- a-In–Ga–Zn–O with cation ratio In:Ga:Zn = 1:4:1, Ga atom (bonded to 4 O; 3.39 Å from the defect) at an O vacancy holding one H (charge -1; as H on metal; the missing O was bonded to 3 Ga; nearest metals Ga at 1.8 Å, Ga at 2.0 Å, Ga at 2.3 Å, In at 2.8 Å and Ga at 2.9 Å): r²SCAN (remark: such values missed their lab check; a learned potential made the glass; metals trap two of the electrons, and in HSE06 such forms are almost never as stable as charge +1; includes a lasting rearrangement of the glass) C_Q (e²qQ/h) of ⁷¹Ga -23.4 MHz, asymmetry η_Q of the quadrupole coupling tensor 0.83
- a free-standing (001) film of 6 cation layers cut from polar orthorhombic (Pca21) ZrO2, polar axis c, with 1 × (O replaced by N on the positive face and H⁺ added on the negative face) per 27 Å² cell: r²SCAN on r²SCAN+rVV10 geometries (remark: not checked against measurements; sensitive to the arrangement of H) E_vac(P+ face) − E_vac(P− face) 1.33 eV
- oxygen vacancy in amorphous mixed In–Ga oxide, metal ratio In:Ga = 1:5, model 4 (180 atoms/cell): HSE06 + transition-state theory with r²SCAN prefactors (remark: a learned potential made the glass; not checked against measurements; corrected for the glass's own relaxation) activation energy of diffusion for the defect in the +2 charge state, 100–400 °C 1.19 eV, log10 of the diffusion pre-exponential factor D_0 in cm²/s, charge state +2, 100 to 400 °C -0.9
- Si, N at a substitutional site (NSi), energetically preferred configuration in each charge state: r²SCAN ε(0/1−) − E_v 0.67 eV, pressure derivative of the (0/-1) level position above the valence-band maximum -17 meV/GPa, pressure coefficient of the (0/-1) transition level relative to the conduction band, as depth below the CBM -1 meV/GPa
- amorphous Si3N4 with 4.3 NH2 and 4.3 NH per nm², reaction N-H* + Ge2H6 → N-GeH2(GeH3)* + H2, 1.16 nm² cell: r²SCAN+rVV10 (remark: one patch of a glass that a learned potential made; the slab has a lower form) atoms-in-molecules (AIM) charge of the reacting N atom at the transition state -1.62 e, atoms-in-molecules (AIM) charge of the reacting Ge atom at the transition state 1.16 e
- Ga₂O₃ with an amorphous structure, O atom (bonded to 3 Ga; 3.33 Å from the defect) at an O vacancy (charge +2; the missing O was bonded to 3 Ga; nearest metals Ga at 2.1 Å, Ga at 2.4 Å, Ga at 3.0 Å, Ga at 3.2 Å and Ga at 3.5 Å): r²SCAN (remark: not checked against measurements; a learned potential made the glass; the structure isn't a minimum in HSE06; includes a lasting rearrangement of the glass; without the cell's charged background, about 0.2 eV higher per unit of positive charge; with the core hole its sign may differ) initial-state O 1s core-level binding energy shift relative to the O average in the defect-free film 0.19 eV, initial-state O 1s core-level shift (CLS) from the same atom's binding energy in the pristine structure -0.02 eV
- CH₂CH + O → CH₂C + OH reaction with all species adsorbed on Ir(211): rev-vdW-DF2 (remark: this method missed its lab check) activation barrier with respect to the separately adsorbed reactants 1.63 eV
- Mo(110)-(2×1)-O (θ = 1/2, 3-fold hollow sites), C atom (bonded to 3 H and Al; one of 2 alike) of intact adsorbed AlMe2(OiPr), coverage = 0.89/nm2: r²SCAN ΔSCF on r²SCAN+rVV10 geometries (remark: its lab check passed, but had no case like this; at best metastable, as a reacted form is lower; the hole is probably overscreened in this small cell) C 1s core-level binding energy (CLBE, Fermi-level reference, aligned to one measured peak) 283.35 eV
- CH₂C(CH₂)NCCHN/δ-Ni₂Si(100) (Ni-terminated, axes b < a < c): rev-vdW-DF2 (remark: this method missed its lab check) reaction energy to form it from the gases CH₄, NH₃ and H₂ 6.49 eV
- wurtzite-structure AlN containing 12.5 at.% strontium and 12.5 at.% tin relative to total cations, zero pressure, one Al₃₆Sr₆Sn₆N₄₈ SQS, single-domain state: r²SCAN+rVV10 (remark: not checked against measurements) e33 1.11 C/m2, e31 -0.52 C/m2, e15 -0.37 C/m2, e31,f -0.90 C/m2
- gas-phase dissociative electron attachment e⁻ + SiH3(OSiMe3) → SiH2(OSiMe3) + H⁻: ωB97M-V//ωB97X-D3(BJ) (remark: not checked against measurements) 0 K thermochemical limit for the reaction 3.20 eV
- isolated neutral V–In atom pair, lowest-lying state found, taken as positive with the positive pole at In: scalar-relativistic r²SCAN permanent dipole moment (PDM) at R = 1.2 Å -0.72 D, permanent dipole moment (PDM) at R = 1.3 Å -2.16 D, permanent dipole moment (PDM) at R = 1.4 Å -2.43 D, permanent dipole moment (PDM) at R = 1.5 Å -2.52 D, permanent dipole moment (PDM) at R = 1.6 Å -2.37 D, permanent dipole moment (PDM) at R = 1.8 Å -0.87 D
- inward diffusion of H at the Pt(111) surface, 2.1 H atoms/nm², from its most stable site on the surface to that up to 2.15 Å deep: rev-vdW-DF2 overall energy barrier without zero-point correction 0.93 eV, barrier zero-point correction ΔZPE -0.1 eV, frequency factor at 300 °C 1.1e+13 s⁻¹
- 4H-SiC in P63mc, Al on Si's site next to interstitial H, 4H polytype, charge 0, Cs symmetry, local vibrational mode: the highest of 4, mainly a stretch of C-H: r²SCAN mode kinetic energy fraction on the defect H 0.93, fraction of the mode's kinetic energy on a C atom 1.10 Å from the defect's H atom 0.07, angle of the mode eigenvector to the crystallographic c axis at the defect's hydrogen atom 23 deg
- gaseous P(OMe)3, name: trimethoxyphosphine: ωB97M-V//ωB97X-D3(BJ) (remark: not checked against measurements) IE_v 9.20 eV, adiabatic ionization potential 8.16 eV
- an O vacancy near the interface of amorphous Al2O3 on amorphous InGaZnO4, 2.0 Å into the amorphous Al2O3 from interface 1, at a site bonded to 2 Al + 1 In: HSE (remark: one site in one model; shallow levels aren't counted; a lower structure may be missing) q for E_VBM ≤ E_F ≤ E_CBM in a-InGaZnO₄ 2 e
- generalized stacking fault at half of the 1/6[112̄] displacement on (111) in a random fcc Cu₀.₉₁₇Ag₀.₀₈₃ alloy, no segregation: RPBE on r²SCAN geometries (remark: not checked against measurements) E_GSF 131 mJ/m²
- C at the coincidence-site interface formed by joining Cu(111) to Ru(0001), one impurity atom per 0.72 nm², near-coincidence match of 13:12 surface cells, in-plane rotation 16.1°, misfit accommodated by straining the ruthenium -2.7% and -2.7%: RPBE (remark: not checked against measurements; an idealized interface, with no sites tried inside the Ru) segregation energy at the most stable site, relative to an interstitial site in bulk Cu (negative = favorable segregation) -2.04 eV
- a-HfO₂ with a surface OH coverage of 6.7 per nm², HfI4 adsorbed on a full inhibitor layer of trimethoxy(propyl)silane (bound by Si(nPr)(OMe)3 + H* → SiC5H13O2* + CH4O; 2.5 per nm²), 1.19 nm² supercell: r²SCAN+rVV10 (remark: one patch of a glass that a learned potential made) shortest iodine–hydrogen distance, from the molecule to an inhibitor 3.15 Å, Δz of the precursor's Hf from the undisturbed layer's top heavy atom, positive above it 1.8 Å, net Bader charge on the adsorbed molecule 0.04 e
- ZrHfO₄ in Pc, monoclinic, N interstitial defect (Nᵢ), polar orthorhombic phase, Hf and Zr in alternate (001) planes, charge -1, at a 3-fold site of O, C1 symmetry, local vibrational mode: the only one, mainly a stretch of O-N: r²SCAN (remark: its lab check passed, but had no case like this) change in harmonic vibrational frequency on ¹⁵N labelling of the ¹⁴N atom of the defect -15.1 cm-1, harmonic isotopic shift on replacing ¹⁶O with ¹⁸O at a site 1.47 Å from the defect's N -24.2 cm-1
- gas-phase reaction e + CF₃COOH → CF₃CO₂ + H⁺ + 2e, parent molecule: trifluoroacetic acid: ωB97M-V//ωB97X-D3(BJ) 0 K thermochemical limit for the reaction 18.30 eV
- CO overlayer on W(110), surface cell area 1.14 nm²: optB88-vdW//rev-vdW-DF2 (remark: a forced packing, past saturation) coverage-averaged adsorption energy at 17.6/nm², per adsorbate, negative when stable -1.01 eV
- amorphous Al2O3 with 7.2 OH per nm², reaction O-H* + Mo(NMe2)4 → O-Mo(NMe2)3* + HNMe2 (Mo(NMe2)4 = tetrakis(dimethylamido)molybdenum) at a full inhibitor layer of bis(dimethylamino)dimethylsilane (bound by SiMe2(NMe2)2 + H* → SiC4H12N* + C2H7N; 1.8 per nm²), less one molecule per cell,, 1.11 nm² cell: optB88-vdW//r²SCAN+rVV10 (remark: not checked against measurements; one patch of a glass that a learned potential made; the slab has a lower form) energy of the adsorbed products relative to the separated reactants -1.63 eV
- gas-phase dissociation GaMePh⁺ → GaPh⁺ + CH3: ωB97M-V//ωB97X-D3(BJ) (remark: not checked against measurements) dissociation energy (T = 0 K) 3.22 eV